Simulation summary

We ran r²SCAN on a (100) slab of tetragonal Ti2Bi in I4/mmm, No. 139 (thickness t = 6.1 Å) and found that its ⟨d_NN⟩ is 2.818 angstrom, its film thickness (nucleus to nucleus) is 4.261 angstrom and its shortest interatomic distance is 2.626 angstrom.